Computed values

| Compound | Space group | Method | Result |
|---|---|---|---|
| SrHfF4 | I4/mcm | r2SCAN | density 5.82 g/cm³; cohesive energy 5.41 eV/atom; states at Fermi level 0.067 per eV per atom |
| Z-phase CrTaN | P4/nmm, No. 129 | PBE | shear modulus 174.1 GPa; Young's modulus 437 GPa |